First-principles data

Formula; Space group; Method; Result
AgCu3S2; Ibam; HSE06 hybrid DFT; computed energy band gap 1.73 eV
RbAgThTe3; Cmcm; r2SCAN+rVV10 shifted to the HSE06 gap; "n_∞ 2.69; high-frequency dielectric constant ε_∞ 7.24; refractive index at 589 nm 3.11; birefringence in the long-wavelength limit 0.216; optical birefringence at 589 nm 0.356; E_onset (direct absorption, α = 1/μm) 2.16 eV"